First-principles data

r2SCAN+D3(BJ)+SOC run on monoclinic La2YScO6 (space group Cm, #8), (010) facet, 7.5-Å-thick slab finished: VBM depth below vacuum = 4.39 eV
MACE-MPA-0 (machine-learned potential) run on Li2GaPTe (space group P4/mmm), Se substituting for P, 1 in 5 finished: substitutional energy = -1.15 eV
r²SCAN run on γ-titanium aluminide, (110) facet, 12.0-Å-thick slab finished: WF = 4.14 eV
PBEsol+D3(BJ) run on trigonal MgSiAs2 (magnesium silicon arsenide) (space group P3m1, #156), (11-20) facet, 10.1-Å-thick slab (remark: doubtful: it includes the strain energy of another functional's geometry) finished: surface energy per unit area = 0.58 J m⁻²
r2SCAN+SOC run on CsCl-type MgSc, Pb replacing Mg, 1/16 substitution finished: DOS within ~0.4 eV of E_F = 0.956 states/eV per atom
PBE+D3(BJ) run on rhombohedral ReSTe (space group R3m, #160), 2D sheet, 2-layer stack finished: mean NN distance = 2.506 Å, thickness between the outermost atoms = 10.31 Å, average layer-to-layer distance = 6.755 Å
GGA-PBEsol run on orthorhombic Ba2CdAs2 (space group Cmc2_1, #36), (100) facet, 9.1-Å-thick slab finished: calculated lowest direct bandgap = 0.541 eV
GGA-PBEsol run on hexagonal niobium diboride, C replacing B, 12.5% C doping, +1.2% biaxial strain in the (0001) plane finished: DOS within ~0.4 eV of E_F = 0.367 states/eV per atom
PW91 run on cubic WSBr (space group F-43m, #216) (remark: doubtful) finished: hole effective mass m_h* harmonically averaged over directions = 4.274 m₀
r²SCAN run on Ga2Al2PAs3 (space group P1), neutral Ga-on-As antisite (site 2 of 3), 32-atom cell (remark: doubtful: the moment doesn't fit the electron count, so bands are partly filled on this k-mesh) finished: net spin magnetization integrated over the cell = 1.869 μB, max. atomic spin moment m_s = 0.216 μB
GGA-PBE run on rutile GeO2 (space group P42/mnm), (101) surface, 7.3 Å film (remark: doubtful: it includes the strain energy of another functional's geometry) finished: surface energy per unit area = 1.46 J m⁻²
PBE+D3(BJ) run on monoclinic BiSbTe3 (space group C2/m, #12), 2D sheet, 2-layer stack finished: energy of cleavage = 0.46 J m⁻²
PET-OMAD-S+D3(BJ) (machine-learned potential) run on Cd3Hg2SeTe4 (space group I-4m2), (100) surface, 9.3 Å film finished: surface energy per unit area = 0.43 J m⁻²
PBEsol+D3 run on 4H-tin(IV) sulfide, 2D sheet, 3-layer stack finished: conduction-band effective mass = 0.34 m₀
GGA-PBE run on InSb (indium(III) antimonide), (110) facet, 7.0-Å-thick slab finished: VBM depth below vacuum = 4.59 eV; vs observed: ionisation energy 4.77 eV (single crystal, (110) face, 300 K, p-type, 5e14 cm-3, photoelectric emission)
PET-MAD-S 1.6 (machine-learned potential) run on In2AsN (space group P-4m2) finished: ΔH_mix relative to InN (F-43m) and InAs (F-43m) = 189.4 meV/atom